Computed values

According to v2-sregTM, AuCuNiSn (Ama2) has a density of states within about 0.2 eV of the Fermi energy of 0.458 states/eV per atom.
According to PBEsol, Pd6AuCu (P4/mmm) (uniaxially strained by +2.4% along [001]) has a density of states within about 0.2 eV of the Fermi energy of 1.042 states/eV per atom, an elastic strain energy of 2.842 meV/atom and a σ (uniaxial, tension positive) of 2.643 GPa.
At the mBEEF level, Hf4Mo (R-3m) shows a density of states within about 0.2 eV of the Fermi energy of 0.817 states/eV per atom.
According to PBEsol, Sn2Si2CGe3 (Cmm2) (shear strain of +4.5% between the [001] and [010] directions) has a density of states within about 0.2 eV of the Fermi energy of 0.226 states/eV per atom, an elastic strain energy of 5.350 meV/atom and a shearing stress (τ) of 1.747 GPa.
At the LDA level, VSCl (C2/m) (uniaxially strained by -2.4% along [010]) (remark: doubtful: the average over energy may be far from the value at the Fermi level itself, and can even change the other way) shows a density of states within about 0.2 eV of the Fermi energy of 0.687 states/eV per atom.
At the HSE06 level, ScOs2 (Fd-3m) shows a density of states within about 0.2 eV of the Fermi energy of 0.726 states/eV per atom, a G_VRH of 25.29 GPa, a Hill-averaged Young's modulus of 73.47 GPa, a c11 of 258.1 GPa, a c12 of 257.5 GPa and a c44 of 82.91 GPa.
At the v2-sregTM level, D019 Ti3Sn (P63/mmc) (uniaxially strained by +0.75% along [0001]) (remark: doubtful: the average over energy may be far from the value at the Fermi level itself, and can even change the other way) shows a density of states within about 0.2 eV of the Fermi energy of 1.092 states/eV per atom.
According to HSE06+D3(BJ), Zr3Se5Te (R3) (-4.5% (0001) biaxial strain, out-of-plane dimension fixed) has a density of states within about 0.2 eV of the Fermi energy of 0.041 states/eV per atom.
According to LDA, CdSnBi2 (Fm-3m) (at 6 gigapascals) has a density of states within about 0.2 eV of the Fermi energy of 0.551 states/eV per atom and a mean Fermi velocity ⟨vF⟩ of 9.199 10⁵ m/s.
At the LAK level, CrB-type vanadium monoboride (uniaxially strained by -0.75% along [100]) shows a density of states within about 0.2 eV of the Fermi energy of 0.282 states/eV per atom and a mean Fermi velocity ⟨vF⟩ of 4.222 10⁵ m/s.
According to r²SCAN, Fe3GaGe2 (P6/mmm) has a density of states within about 0.2 eV of the Fermi energy of 0.408 states/eV per atom, a spin polarisation near the Fermi level of -12.01 % and a maximum local spin moment of 2.215 μ_B.
According to r²SCAN, Ba2Ir4In3Ga (P-4m2) (remark: doubtful) has a density of states within about 0.2 eV of the Fermi energy of 0.443 states/eV per atom.
At the r²SCAN-L level, In4Co (Ibam) shows a density of states within about 0.2 eV of the Fermi energy of 0.468 states/eV per atom.
At the optB88-vdW level, Nb2V2Si3 (C2/m) shows a density of states within about 0.2 eV of the Fermi energy of 0.674 states/eV per atom.
According to PBEsol, Ti2Ta2Nb2C3 (C2/m) has a density of states within about 0.2 eV of the Fermi energy of 0.487 states/eV per atom.
According to r²SCAN, LiYCu4 (F-43m) has a density of states within about 0.2 eV of the Fermi energy of 0.619 states/eV per atom.